Lu$_2$CoGa$_8$ (space group No. 123) by GGA-PBEsol → average DOS within approximately ±0.4 eV of the Fermi level 0.353 states/eV per atom
WHf$_3$Se$_8$ (space group No. 25), substitutional P impurity at the Se site (PSe) (site 4 of 4), 1 in every 16 substituted by rev-vdW-DF2 → average DOS within approximately ±0.4 eV of the Fermi level 0.418 states/eV per atom
Mn2CuAuIn8 (space group P422) by MS2 (remark: not the ground state) → magnetization M 0.61 μ_B/atom
ordered Hf$_{0.5}$Ti$_{0.5}$S$_2$ (0 1 0) surface (space group No. 7), t$_{film}$ = 18.6 Å by r²SCAN → theoretical bandgap energy 0.89 eV